orthorhombic HfSi2C3 (Imm2), (100) facet, 9.6 Å film by HSE06 → theoretical energy gap 1.74 eV
tetragonal MnFeAl2 (I-4m2), (100) facet, 5.4 Å film by HSE06 → theoretical energy gap 0.00 eV
monoclinic YHOS (P2_1/m), (010) facet, 7.7 Å film by HSE06 → theoretical energy gap 3.98 eV
tetragonal Pt5NiGeSi2 (I-4m2), (100) facet, 5.8 Å film by HISS → theoretical energy gap 0.00 eV
tetragonal SrCaGe (P4/nmm) by HISS → theoretical energy gap 1.05 eV
AlB2 (P6/mmm), (10-11) surface, 10.2 Å film by HISS → theoretical energy gap 0.00 eV
MgBi2F12 (P-1) by HSE12s → theoretical energy gap 5.32 eV
orthorhombic Sc2InN3 (Cmcm), (001) facet, 4.5 Å film by TASK → theoretical energy gap 2.44 eV
tetragonal Au5Zn4Ge (P4/mmm), (110) facet, 6.8 Å film by HSE06 → theoretical energy gap 0.00 eV
rock-salt KBr (Fm-3m), (001) surface, 9.8 Å film by HSE06 → theoretical energy gap 5.48 eV; vs experimental value: bulk KBr (NaCl structure, Fm-3m): band gap 7.5 eV (approximate value)
PtCu5Ni (P1) by r²SCAN → theoretical energy gap 0.00 eV
trigonal Cu2ZrAs2 (P-3m1) by PBEsol → theoretical energy gap 0.00 eV
monoclinic Sr2SnS3 (C2/c), (110) facet, 10.8 Å film by HISS → theoretical energy gap 2.93 eV
hexagonal MnCuGa (P-62m), (10-10) facet, 20.1 Å film by PBEsol → theoretical energy gap 0.00 eV
tetragonal Ta3W4Cr (P4/mmm), (110) facet, 4.5 Å film by PBEsol+DMFT → theoretical energy gap 0.00 eV
tetragonal Ti2Mo2N3 (I4/mmm) by HSE06 → theoretical energy gap 0.00 eV